Crystal  Space group  Case  Method  Result
bcc sodium  -  -  PBE+SOC  density of states N(E) averaged over approximately EF ± 0.2 eV 0.451 states/eV per atom; average vF 10.83 10⁵ m/s
HfVO4  Cmmm  at 8 GPa  PET-OMat-S (machine-learned potential)  volume per atom 11.1 Å³ per atom